Calculated properties

## A15 Mo3Al [Pm-3n, #223], substitutional zirconium on the aluminum site, site fraction 1/8
mBEEF results
energy of substitution: 2.07 eV

## YSi3 [I4/mmm, #139], substitutional tungsten on the yttrium site (17-fold site), site fraction 1/8
optB86b-vdW results
remark: doubtful: it includes the strain energy of another functional's geometry
energy of substitution: 3.90 eV

## Ti5Ni7 [P-3m1, #164], substitutional aluminum on the nickel site (12-fold site), site fraction 1/21
HSE06 results
remark: doubtful: it includes the strain energy of another functional's geometry
energy of substitution: -0.94 eV

## Fe3Al [Fm-3m], Re substituting for Fe (next to 8 Fe), 1 in 24
r2SCAN+rVV10 results
remark: doubtful: it includes the strain energy of another functional's geometry
energy of substitution: 0.94 eV

## Ba3Hg10In [C2/m, #12], substitutional silver on the mercury site (10-fold site), site fraction 1/20
PBEsol results
energy of substitution: 0.46 eV

## Ge2As2Te5 [P-3m1, #164], substitutional iridium on the germanium site, site fraction 1/8
rVV10 results
energy of substitution: 0.69 eV

## Nb3B2 [P4/mbm], Cd substituting for Nb (12-fold site), 1 in 18
r2SCAN+rVV10 results
energy of substitution: 2.05 eV

## wurtzite-stannite MgCu2SiS4, substitutional molybdenum on the silicon site, site fraction 1/4
HSE06 results
energy of substitution: 1.62 eV

## ordered LaGa0.5Al2.5 [Amm2, #38], substitutional lead on the gallium site, site fraction 1/4
r2SCAN results
remark: doubtful
energy of substitution: 0.65 eV

## CuTa2O6 (copper(II) tantalate) [Immm, #71], substitutional aluminum on the copper site (site 2 of 2), site fraction 1/4
r2SCAN results
energy of substitution: -4.52 eV

## Ca4Ni [R-3m, #166], substitutional copper on the nickel site, site fraction 1/7
BEEF-vdW results
remark: doubtful: it includes the strain energy of another functional's geometry
energy of substitution: 0.12 eV

## Ti2PtNiGe2 [P-4m2, #115], substitutional silicon on the germanium site, site fraction 1/8
PET-OMat-S (machine-learned potential) results
energy of substitution: -0.23 eV